Computed values

## (010)-oriented Tl₂PdHgCl₆ surface (C2/m), 10.2-Å-thick slab
rSCAN results
ionization energy: 6.5 eV

## (100)-oriented K₂CdGeO₄ surface (I4̄), 8.8-Å-thick slab
PBEsol results
ionization energy: 5.6 eV

## (100)-oriented MgB₂S₄ surface (I4/m), 13.5-Å-thick slab
r2SCAN results
ionization energy: 6.4 eV

## (110)-oriented BeGeSb₂ surface (I4̄2d), 10.3-Å-thick slab
PBEsol results
ionization energy: 4.6 eV

## (110)-oriented SrScCuSeTe₂ surface (Cmcm), 11.9-Å-thick slab
r2SCAN results
ionization energy: 4.8 eV

## Y2Ge3N4O3, (100) film, about 8 Å thick (on the ordered crystal's own axes), with As for the outermost N
MS-B86bl results
ionization energy: 5.4 eV

## SiSbTe₃ (R3̄), two-dimensional structure, 1 ML
optPBE-vdW results
ionization energy: 5.3 eV

## (010)-oriented Ba₂CaS₃ surface (Immm), 12.3-Å-thick slab
r2SCAN results
ionization energy: 4.5 eV

## HgZnS2 (Pmn21), (100) surface, 9.8 Å film
LDA results
ionization energy: 6.0 eV

## LiBr, (112̄0)-oriented film, around 8 angstroms thick, outermost bromine swapped out for chlorine
PBEsol+D3(BJ) results
ionization energy: 7.2 eV

## AcAt3 (P63/m), (0001) surface, 7.4 Å film
SCAN+rVV10 results
ionization energy: 5.8 eV

## Fe2Ga2S5 (P63/mmc), sheet, 1 layer
HISS results
remark: not the ground state; doubtful
ionization energy: 5.3 eV

## (112̄0)-oriented Y₂ScAlO₆ surface (R3̄), 10.9-Å-thick slab
N12 results
ionization energy: 5.8 eV

## (112̄0)-oriented InCdTiCl₆ surface (P312), 9.9-Å-thick slab
HSE06 results
ionization energy: 6.6 eV

## CdHg2S3 (Cc), (010) surface, 12.4 Å film
HISS+SOC results
ionization energy: 6.5 eV

## (100)-oriented CdHgOSe surface (Pca2₁), 10.0-Å-thick slab
PBEsol results
ionization energy: 5.5 eV

## (010)-oriented Cu₂CdSiS₃Se surface (Cm), 11.6-Å-thick slab
HISS results
ionization energy: 6.8 eV

## (010)-oriented Cd₂OS surface (Cm), 7.7-Å-thick slab
HSE06 results
ionization energy: 6.5 eV

## WMoS₂Se₂ (P2/m), two-dimensional structure, 2-layer
MS1 results
ionization energy: 4.8 eV

## LaYO4 (Cm), (010) surface, 7.9 Å film
HISS results
ionization energy: 5.6 eV

## Bi₂S₂Se, neutral vacant Se site (Va_Se) in a sheet, 35 atoms/cell
HSE06 results
ionization energy: 5.7 eV

## (010)-oriented BiGaSe₃ surface (P2₁/m), 7.8-Å-thick slab
PBEsol results
remark: doubtful: the cells may differ in a second way, such as a distortion that only some of them made, so their differences needn't come from the stated change
ionization energy: 5.4 eV

## CdHg2Se2Te (Cmc21), (110) surface, 6.6 Å film
r2SCAN results
ionization energy: 5.7 eV

## (010)-oriented La₂WO₆ surface (Pmn2₁), 8.8-Å-thick slab
HSE06 results
ionization energy: 7.3 eV

## (001)-oriented BiAlO₃ surface (Pcca), 19.6-Å-thick slab
WC results
ionization energy: 5.4 eV

## LiTlHgTe2 (C2/m), (001) surface, 9.1 Å film
r2SCAN results
ionization energy: 5.0 eV

## (010)-oriented Y₄N₂Te₃ surface (C2/m), 6.1-Å-thick slab
PBEsol results
ionization energy: 4.0 eV

## MgWO₄ (C2/c), two-dimensional structure, 1 ML
r²SCAN+rVV10 results
ionization energy: 8.7 eV

## (010)-oriented SnS surface (P2₁2₁2₁), 14.8-Å-thick slab
r2SCAN results
ionization energy: 5.2 eV
experiment: SnS (Pnma): ionisation energy = 4.71 eV (single crystal, 300 K, XPS)

## (112̄0)-oriented In₃GaP₂Sb₂ surface (R3m), 8.6-Å-thick slab
r2SCAN results
ionization energy: 5.1 eV

## (110)-oriented In₃As₂Sb surface (Cmc2₁), 13.0-Å-thick slab
PBEsol results
ionization energy: 4.8 eV

## (010)-oriented Rb₂LiVS₄ surface (Fddd), 9.8-Å-thick slab
LDA results
ionization energy: 4.9 eV